First-principles data

v2-sregTM gives a 2D sheet of ZrMoTe<sub>4</sub> (Cm, monoclinic) (2 layers) (remark: doubtful: the average over energy may be far from the value at the Fermi level itself, and can even change the other way) a density of electronic states g(E) within roughly 0.2 eV on either side of the Fermi level of 0.629 states/eV per atom.
DFT-r2SCAN predicts that a (110)-oriented surface of PdNiSb (F-43m, cubic) (8.3 Å film) has a surface energy γ of 1.17 J m-2.
DFT-HSE06 predicts that Ba3ZrCr2O9 (P-3m1) has a density of electronic states g(E) within roughly 0.4 eV on either side of the Fermi level of 0.013 states/eV per atom and a maximum site-projected spin moment of 1.826 μ_B.
DFT-PBEsol predicts that a (100)-oriented surface of MgRh<sub>2</sub>Zn<sub>2</sub> (P4/mbm, tetragonal) (13.8 Å film) has a density of electronic states g(E) within roughly 0.2 eV on either side of the Fermi level of 0.461 states/eV per atom.
DFT-r2SCAN gives Ca2PtLi (Cm) a density of electronic states g(E) within roughly 0.4 eV on either side of the Fermi level of 0.512 states/eV per atom.
DFT-HSE06 predicts that ScMnSi (P4/nmm, tetragonal) has a density of electronic states g(E) within roughly 0.4 eV on either side of the Fermi level of 0.313 states/eV per atom, a DOS spin polarization near E<sub>F</sub> of -41.74 % and a maximum site-projected spin moment of 4.094 μ_B.
DFT (LDA) predicts that a neutral Mn vacancy (site 2 of 2) in MgMn<sub>2</sub>P<sub>2</sub>O<sub>8</sub>F<sub>2</sub> (P-1, triclinic) (30-atom cell) has a total magnetic moment per cell of 3 μ_B and a maximum site-projected spin moment of 3.710 μ_B.
sX-LDA gives a (010)-oriented surface of KSnH (P2<sub>1</sub>/m, monoclinic) (13.7 Å film) an electron affinity of 2.64 eV.
DFT-r2SCAN gives a (110)-oriented surface of Sc<sub>2</sub>RuIn (P4/mmm, tetragonal) (4.6 Å film) a density of electronic states g(E) within roughly 0.2 eV on either side of the Fermi level of 0.610 states/eV per atom.
DFT-PBEsol predicts that AgPt<sub>3</sub>Cu<sub>2</sub>Al<sub>10</sub> (Amm2, orthorhombic) (remark: doubtful) has an alloy formation enthalpy from the Cmmm parent compounds Ag<sub>2</sub>CuAl<sub>5</sub> and Pt<sub>2</sub>CuAl<sub>5</sub> of 3.008 meV atom⁻¹.
TPSS gives Zn substituting for Al in InAlAsSb (R3m, rhombohedral) (1 in 7) (remark: doubtful: it includes the strain energy of another functional's geometry) a substitution energy of 0.89 eV.
DFT-PBEsol gives Be<sub>3</sub>HgTe<sub>4</sub> (P-43m, cubic) an average volume per atom of 24.9 Å3/atom.
HISS gives a (100)-oriented surface of SrAgVTe<sub>3</sub> (P2<sub>1</sub>/m, monoclinic) (7.6 Å film) an IP of 5.22 eV.
N12 predicts that Cu substituting for Ag (site 2 of 2) in Ag<sub>3</sub>SnSe<sub>4</sub> (I-42m, tetragonal) (1 in 12) has a substitution energy of -0.26 eV.
DFT-PBEsol predicts that the (101) surface of Hf5SnSb2 (I4/mcm) (7.5 Å film) has a density of electronic states g(E) within roughly 0.2 eV on either side of the Fermi level of 1.014 states/eV per atom.
SOGGA gives a (100)-oriented surface of Ti<sub>2</sub>IrGe<sub>2</sub> (P4/mnc, tetragonal) (12.8 Å film) (remark: doubtful: it includes the strain energy of another functional's geometry) a surface energy γ of 1.88 J m-2.
DFT-PBEsol gives a neutral C vacancy in Ca<sub>2</sub>Ni<sub>2</sub>GaC (Immm, orthorhombic) (24-atom cell) a density of electronic states g(E) within roughly 0.4 eV on either side of the Fermi level of 0.484 states/eV per atom.
MACE-MPA-0 (machine-learned potential) gives P substituting for Mg in NiAs-type MgTe (P63/mmc) (1 in 24) a substitution energy of 2.92 eV.
DFT-r2SCAN gives Se substituting for N in Hf<sub>6</sub>N<sub>2</sub>O (P-31m, trigonal) (1 in 6) a density of electronic states g(E) within roughly 0.4 eV on either side of the Fermi level of 0.556 states/eV per atom.
optB86b-vdW gives a neutral Mo vacancy in MoCr<sub>2</sub> (Fd-3m, cubic) (24-atom cell) a density of electronic states g(E) within roughly 0.4 eV on either side of the Fermi level of 1.141 states/eV per atom.
DFT-r2SCAN gives Zr substituting for V in Rb2VMnF6 (Fm-3m) (1 in 4) a total magnetic moment per cell of 9.006 μ_B and a maximum site-projected spin moment of 4.593 μ_B.
rev-vdW-DF2 predicts that AlIn5Ga2Te2Se6 (Pm) (remark: doubtful: the gap is so narrow that the bands may be crossed or inverted) has a calculated VBM–CBM gap of 0.09 eV.
DFT-PBEsol gives Ti<sub>2</sub>N (P-31m, trigonal) a density of electronic states g(E) within roughly 0.2 eV on either side of the Fermi level of 0.832 states/eV per atom, a polycrystalline shear modulus in the Voigt-Reuss-Hill approximation of 105.7 GPa, a modulus of elasticity (Hill average) of 272.4 GPa, an elastic stiffness constant C<sub>11</sub> of 379.5 GPa, an elastic stiffness constant C<sub>12</sub> of 136.9 GPa and an elastic stiffness constant C<sub>13</sub> of 132.1 GPa.
TM gives HfTi<sub>3</sub>Ir<sub>2</sub>Al<sub>16</sub> (I4mm, tetragonal) (remark: doubtful: it includes the strain energy of another functional's geometry) a heat of formation of -0.45 eV per atom.
MACE-MPA-0 (machine-learned potential) predicts that P substituting for Se (site 5 of 5) in Mg<sub>3</sub>Cd<sub>3</sub>Se<sub>5</sub>Te (P3m1, trigonal) (1 in 20) has a substitution energy of 1.94 eV.
optB88-vdW predicts that a (100)-oriented surface of Hf<sub>2</sub>CoSn (P2<sub>1</sub>/m, monoclinic) (10.9 Å film) has a calculated VBM–CBM gap of 0.00 eV.
DFT-HSE06 gives Pd substituting for Rh (next to 2 Al and 10 Rh) in Rh<sub>7</sub>Al (Fm-3m, cubic) (1 in 28) a density of electronic states g(E) within roughly 0.4 eV on either side of the Fermi level of 0.622 states/eV per atom.
DFT-PBEsol gives Nb substituting for Te in ordered KTe<sub>0.5</sub>S<sub>1.5</sub> (P2<sub>1</sub>/c, monoclinic) (1 in 4) (remark: doubtful: the moment doesn't fit the electron count, so bands are partly filled on this k-mesh) a total magnetic moment per cell of 0.501 μ_B and a maximum site-projected spin moment of 0.147 μ_B.
r²SCAN+D3(BJ)+SOC predicts that TiZr2TaSe8 (P2/m) has an average volume per atom of 23.7 Å3/atom.
AM05 predicts that Ba6SnGeO2 (Fm-3m) (remark: doubtful: the cell and its end members may not have kept one structure) has an alloy formation enthalpy from the Pm-3m parent compounds Ba<sub>3</sub>SnO and Ba<sub>3</sub>GeO of 2.514 meV atom⁻¹.
DFT-r2SCAN predicts that a neutral aluminum-site vacancy (V_Al) in monoclinic LaAlGeO5 (C2/c) (periodic cell with 48 atoms) (remark: doubtful) has a total magnetic moment per cell of 3 μ_B.
DFT (LDA) gives a (100)-oriented surface of Ta<sub>2</sub>Au (Fmmm, orthorhombic) (9.1 Å film) a calculated VBM–CBM gap of 0.00 eV.